## VRuPtNi in Pmmm, point defect Nb_V, 1 out of 8
r²SCAN results
lattice constant a: 3.584 Å
lattice constant b: 3.726 Å
lattice constant c: 3.930 Å
mean distance from the doped site to its 12 nearest neighbours: 2.695 Å
change in volume per atom: 1.166 %

## W4Cr5 in I4/mmm
r²SCAN results
lattice constant a: 8.990 Å
lattice constant c: 3.015 Å
density: 13.56 g/cm³
mean distance to the nearest neighbour: 2.551 Å
shortest distance between two atoms: 2.549 Å

## Si4CGe3 in P-4m2
r²SCAN results
lattice constant a: 3.700 Å
lattice constant c: 10.58 Å

## Ga3N2P in P31m, point defect C_N (site 2 of 2), 1 out of 12
r²SCAN results
lattice constant a: 5.894 Å
lattice constant c: 5.626 Å
mean distance from the doped site to its 4 nearest neighbours: 1.955 Å
change in volume per atom: 0.313 %

## Ba3In2Sn3 in P21/m, point defect Al_Sn (9-fold site), 1 out of 12
r²SCAN results
lattice constant a: 4.991 Å
lattice constant b: 16.90 Å
lattice constant c: 7.089 Å
mean distance from the doped site to its 2 nearest neighbours: 2.901 Å
change in volume per atom: -0.311 %

## Ta5B2Si in Fmmm, point defect Ge_Si, 1 out of 4
r²SCAN results
lattice constant a: 8.799 Å
lattice constant b: 8.803 Å
lattice constant c: 11.57 Å
mean distance from the doped site to its 10 nearest neighbours: 2.717 Å
change in volume per atom: 0.387 %

## BaSrCa2Cu in P2/m, point defect Lu_Ba, 1 out of 6
PBEsol results
lattice constant a: 5.761 Å
lattice constant b: 5.737 Å
lattice constant c: 5.909 Å
mean distance from the doped site to its 12 nearest neighbours: 3.946 Å
change in volume per atom: -2.439 %

## ScNiCu in I4mm, Pt substituting for Cu, 1 in 9
r²SCAN results
lattice constant a: 3.208 Å
lattice constant c: 8.392 Å
mean distance from the doped site to its 14 nearest neighbours: 2.872 Å
change in volume per atom: 0.969 %

## NbAl2 in P2/m
r²SCAN results
lattice constant a: 3.935 Å
lattice constant b: 3.922 Å
lattice constant c: 6.546 Å
density: 5.063 g/cm³
mean distance to the nearest neighbour: 2.697 Å
mean distance from Nb to its 12 nearest neighbours: 2.856 Å

## Li2BaSiSSe3 in Cm, point defect Te_S, 1 out of 8
HSE06 results
lattice constant a: 8.362 Å
lattice constant b: 9.759 Å
lattice constant c: 6.352 Å
mean distance from the doped site to its nearest neighbour: 2.462 Å
change in volume per atom: 1.172 %

## CsAsH in C2/m, point defect Sb_As, 1 out of 12
r²SCAN results
lattice constant a: 12.25 Å
lattice constant b: 5.727 Å
lattice constant c: 5.152 Å
mean distance from the doped site to its nearest neighbour: 1.742 Å
change in volume per atom: 1.631 %

## MgTiIrRh in F-43m, point defect Fe_Rh, 1 out of 8
r²SCAN results
lattice constant a: 6.136 Å
mean distance from the doped site to its 8 nearest neighbours: 2.621 Å
change in volume per atom: -0.640 %